1. reaction Rh(C2H4)2(Cp)* → Rh(cyclo[CCHCHCHCH])(C2H4)2* + H* on Rh(211) precovered with 7.3 CO per nm², 1.78 nm² cell: r2SCAN+rVV10//rev-vdW-DF2 (remark: the same calculation in rev-vdW-DF2 missed its lab check on clean surfaces' barriers; the slab's lower magnetic state isn't used) energy of the transition state relative to the gas-phase reactant -1.73 eV
2. Mo((CH₃)₃CN)2Cl₂* → Mo((CH₃)₃CN)Cl₂* + (CH₃)₃CN* on Mo(110) with 24.0 B nm⁻² preadsorbed, 1.75 nm² cell: RPBE//rev-vdW-DF2 (remark: the barrier may be far too high, as the path may not begin at the reactant's lowest pose; the search may have missed a lower arrangement of the layer) energy of the transition state relative to the gas-phase reactant 1.09 eV
3. reaction chd* → cyclo[CH2CHCHCHCHCH]* + H* on Ru(0001) precovered with 3.1 Me-amd per nm², 1.59 nm² cell, Me-amd: N,N'-dimethylacetamidinate, chd: 1,3-cyclohexadiene: RPBE//rev-vdW-DF2 (remark: any barrier to entering the layer is left out) energy of the transition state relative to the gas-phase reactant 3.51 eV
4. reaction HCOOH* → HCO* + OH* on Ir(111) precovered with 2.5 Me-amd per nm², 1.61 nm² cell, Me-amd: N,N'-dimethylacetamidinate: RPBE//rev-vdW-DF2 (remark: any barrier to entering the layer is left out) energy of the transition state relative to the gas-phase reactant 0.73 eV